Task: estimate the r2SCAN ΔSCF on r2SCAN+rVV10 geometries result for a Cl atom (bonded to Al, and to Ru of the surface; one of 2 alike) of intact adsorbed AlCl3 on bare Ru(0001) (coverage 0.99 per nm²) (remark: its lab check passed, but had no case like this; at best metastable, as a reacted form is lower).
Answer: Cl 2p3/2 XPS peak position on a Fermi-referenced binding-energy scale calibrated with one measured line 198.63 eV